First-principles data

Within r2SCAN+rVV10, bilayer CrSe2 (remark: this method failed a lab check: work of separation) is found to have an interfacial work of separation of 0.438 J/m2.
CoSi(110) on a NiSb(10$\bar{1}$0) substrate was studied in r2SCAN+rVV10, where its separation work equals 1.61 J/m2, its shortest film–substrate distance equals 2.25 Å and its work function difference (CoSi minus NiSb) equals 0.35 eV.
Within r2SCAN+rVV10, Pd(001) on ZrO2(001) (baddeleyite structure) (remark: this method failed a lab check: a work of adhesion's change between two substrates) is found to have an ideal work of separation (W$_{sep}$) of 1.46 J/m2, a min(W$_{sep}$, 2γ_metal) of 1.46 J/m2 and a contact angle (CA) of 108 degrees.
TiPtGe(110) on a SiC(110) (F$\bar{4}$3m) substrate was studied in r2SCAN+rVV10, where its separation work equals 3.27 J/m2, its shortest film–substrate distance equals 2.06 Å and its potential step due to the interface dipole equals -0.67 eV.
Within r2SCAN+rVV10, CdTe(110) on a HgCdTe$_2$(100) [zincblende (110)] substrate, lattice match 4 is found to have a separation work of 0.18 J/m2, a shortest cross-interface distance d$_{min}$ of 2.65 Å and an interface dipole barrier of -0.05 eV.
Within r2SCAN+rVV10, a stack of two InGeTe$_3$ monolayers (remark: this method failed a lab check: work of separation) is found to have an interfacial work of separation of 0.262 J/m2.
Within r2SCAN+rVV10, I-42d AgGaTe2(101) on I-42d AgInSe2(101), fit 2 is found to have a separation work of 0.92 J/m2, a shortest cross-interface distance d$_{min}$ of 2.43 Å and an interface dipole barrier of -0.09 eV.
AgGaSe$_2$(110) on a ScVO$_4$(101) substrate was studied in r2SCAN+rVV10, where its separation work equals 0.50 J/m2, its shortest film–substrate distance equals 1.97 Å and its potential step due to the interface dipole equals 0.75 eV.
Within r2SCAN+rVV10, TiSi(001) on an Ir(111) substrate is found to have a separation work of 4.57 J/m2, a shortest film–substrate distance of 2.30 Å and a work function difference (TiSi minus Ir) of -1.68 eV.
bcc W(111) on an AgScSe$_2$(0001) substrate was studied in r2SCAN+rVV10 (remark: this method failed a lab check: work of separation), where its separation work equals 2.23 J/m2.
Within r2SCAN+rVV10, P63/m Nb3Se4(10-10) on Fm-3m LaBi(100) is found to have a separation work of 1.14 J/m2, a shortest film–substrate distance of 3.11 Å and a work function difference (Nb$_3$Se$_4$ minus LaBi) of -0.33 eV.
P-6m2 MoC(10-11) on P-3m1 BaMg2Sb2(10-11) was studied in r2SCAN+rVV10 (remark: this method failed a lab check: work of separation), where its separation work equals 1.44 J/m2.
LaPd$_3$(111) on a Mg$_4$Nb$_2$O$_9$(0001) substrate was studied in r2SCAN+rVV10 (remark: this method failed a lab check: work of separation), where its separation work equals 1.26 J/m2.
Within r2SCAN+rVV10, BaMgF$_4$(010) on a Ge(110) substrate is found to have a separation work of 0.43 J/m2, a shortest film–substrate distance of 2.46 Å and a potential step due to the interface dipole of -0.65 eV.
Fm-3m Ag(111) on P63/mmc Re(0001) was studied in r2SCAN+rVV10, where its separation work equals 3.27 J/m2, its shortest film–substrate distance equals 2.91 Å and its work function difference (Ag minus Re) equals -0.35 eV.
Within r2SCAN+rVV10, Cmcm TiSi2(010) on Fm-3m YH2(110) is found to have a separation work of 2.49 J/m2, a shortest film–substrate distance of 1.98 Å and a work function difference (TiSi$_2$ minus YH$_2$) of 1.86 eV.
Within r2SCAN+rVV10, the Ag(111)–SnO$_2$(110) interface (remark: this method failed a lab check: a work of adhesion's change between two substrates) is found to have an ideal work of separation (W$_{sep}$) of 1.28 J/m2, a min(W$_{sep}$, 2γ_metal) of 1.28 J/m2 and a contact angle (CA) of 88 degrees.
Pmn21 Ag3PSe4(010) on R-3m KLuS2(0001) was studied in r2SCAN+rVV10, where its separation work equals 0.36 J/m2, its shortest film–substrate distance equals 3.38 Å and its potential step due to the interface dipole equals 2.42 eV.
Within r2SCAN+rVV10, orthorhombic BaTiO$_3$(010) on a MoO$_3$(100) substrate is found to have a separation work of 0.33 J/m2, a shortest film–substrate distance of 2.76 Å and a potential step due to the interface dipole of -0.37 eV.
Within r2SCAN+rVV10, Gd$_2$O$_3$(110) on an InP(110) substrate is found to have a separation work of 0.77 J/m2, a shortest film–substrate distance of 2.13 Å and a potential step due to the interface dipole of -1.90 eV.
Within r2SCAN+rVV10, Pm-3m YAg(100) on Pm-3m ScPd3(100) is found to have a separation work of 3.81 J/m2, a shortest film–substrate distance of 2.54 Å and a work function difference (YAg minus ScPd$_3$) of -1.30 eV.
AlSb(100) on a ZnAl$_2$Te$_4$(100) substrate was studied in r2SCAN+rVV10, where its separation work equals 1.22 J/m2, its shortest film–substrate distance equals 2.54 Å and its potential step due to the interface dipole equals -0.53 eV.
Within r2SCAN+rVV10, Li$_3$As(0001) on a hexagonal CdSe(0001)A substrate is found to have a separation work of 1.08 J/m2, a shortest film–substrate distance of 2.59 Å and a potential step due to the interface dipole of -1.35 eV.
the Sb(0001)–graphite-type C(0001) interface was studied in r2SCAN+rVV10 (remark: this method failed its lab check), where its ideal work of separation (W$_{sep}$) equals 0.27 J/m2, its min(W$_{sep}$, 2γ_metal) equals 0.27 J/m2 and its contact angle (CA) equals 95 degrees. In the lab, Sb on C (graphite) shows a work of adhesion of 0.08 J/m² (liquid metal, contact angle).